First-principles data

We ran LAK on r2SCAN geometries on an In atom (neighbours O at 2.11, 2.12, 2.15 and 2.19 Å; H at 1.80 Å; nearest metal Zn at 3.00 Å; 1.8 Å from the defect) at interstitial H (charge -1; as H on metal; nearest metals In at 1.8 Å, Zn at 2.0 Å, In at 2.8 Å, Ga at 2.9 Å and Zn at 3.2 Å) in amorphous mixed oxide of indium, gallium and zinc in the atomic proportions 1:3:2 (remark: such values missed their lab check, which had only other elements; a learned potential made the glass; usually not the lowest form at this charge) and found that its quadrupole coupling constant C_Q of ¹¹⁵In is -79 MHz and its EFG asymmetry parameter η is 0.80.
When an In atom (bonded to 6 O at 2.08 to 2.43 Å) in low-density amorphous InGaZnO4 (5.53 g/cm³) (defect-free quenched configuration #3) is calculated with r2SCAN with semicore states (remark: such values missed their lab check, which had only other elements; a learned potential made the glass), the quadrupole coupling constant C_Q of ¹¹⁵In is 307 MHz.
When an In atom (bonded to 5 O; to 6 O without the defect; 2.44 Å from the defect) at an O vacancy holding one H (charge +1; as H on metal; the missing O was bonded to 3 In and 1 Ga; nearest metals Ga at 2.0 Å, In at 2.3 Å, In at 2.4 Å, In at 2.5 Å and In at 2.9 Å) in amorphous In-Ga-Zn oxide (In:Ga:Zn = 3:1:1) is calculated with DFT (r2SCAN) (remark: such values missed their lab check, which had only other elements; a learned potential made the glass), the quadrupole coupling constant C_Q of ¹¹⁵In is 200 MHz and the EFG asymmetry parameter η is 0.79.
We ran HSE06 on r2SCAN geometries on an In atom (bonded to 5 O; 2.56 Å from the defect) at interstitial H (charge +1; as a hydroxyl; nearest metals In at 2.4 Å, In at 2.6 Å, In at 2.7 Å, Zn at 2.7 Å and In at 3.1 Å) in amorphous mixed oxide of indium, gallium and zinc in the atomic proportions 4:1:1 (remark: such values missed their lab check, which had only other elements; a learned potential made the glass; the sign means little, as η is near 1) and found that its quadrupole coupling constant C_Q of ¹¹⁵In is -70 MHz.
When an In atom (neighbours O at 2.10, 2.11, 2.16, 2.38 and 2.40 Å; H at 1.88 Å; nearest metal Zn at 2.82 Å; 1.88 Å from the defect) at interstitial H (charge -1; as H on metal; nearest metals In at 1.9 Å, Ga at 2.0 Å, Ga at 2.1 Å, Ga at 2.8 Å and Zn at 3.4 Å) in amorphous In-Ga-Zn oxide (In:Ga:Zn = 4:2:3) is calculated with LAK on r2SCAN geometries (remark: such values missed their lab check, which had only other elements; a learned potential made the glass; usually not the lowest form at this charge), the quadrupole coupling constant C_Q of ¹¹⁵In is -138 MHz and the EFG asymmetry parameter η is 0.59.
We ran LAK on r2SCAN geometries on an In atom (bonded to 6 O; to 5 O without the defect; 2.96 Å from the defect) at interstitial H (charge -1; as a hydroxyl; nearest metals In at 2.6 Å, In at 2.7 Å, In at 3.0 Å, In at 3.0 Å and In at 3.1 Å) in amorphous mixed oxide of indium, gallium and zinc in the atomic proportions 3:1:2 (remark: such values missed their lab check, which had only other elements; a learned potential made the glass; the structure isn't a minimum in HSE06; it may ionize in a larger cell; metals trap two of the electrons, and in HSE06 such forms are almost never as stable as charge +1; includes a lasting rearrangement of the glass) and found that its quadrupole coupling constant C_Q of ¹¹⁵In is 116 MHz.
When an In atom (bonded to 5 O and 1 H; to 6 O without the defect; 1.89 Å from the defect) at an O vacancy holding two H (charge 0; as two H on metals; the missing O was bonded to 1 In, 1 Ga and 1 Zn; nearest metals Zn at 1.5 Å, Ga at 2.0 Å, In at 2.2 Å, Ga at 2.8 Å and Zn at 3.7 Å) in amorphous mixed oxide of indium, gallium and zinc in the atomic proportions 2:1:1 is calculated with LAK on r2SCAN geometries (remark: such values missed their lab check, which had only other elements; a learned potential made the glass), the quadrupole coupling constant C_Q of ¹¹⁵In is 165 MHz.
We ran HSE06 on r2SCAN geometries on an In atom (bonded to 5 O; 3.90 Å from the defect) at an O vacancy holding one H (charge +1; as H on metal; the missing O was bonded to 3 In and 1 Ga; nearest metals In at 1.9 Å, In at 2.5 Å, In at 2.6 Å, Ga at 2.7 Å and Zn at 3.0 Å) in amorphous mixed oxide of indium, gallium and zinc in the atomic proportions 1:2:1 (remark: such values missed their lab check, which had only other elements; a learned potential made the glass; includes a lasting rearrangement of the glass) and found that its quadrupole coupling constant C_Q of ¹¹⁵In is -225 MHz.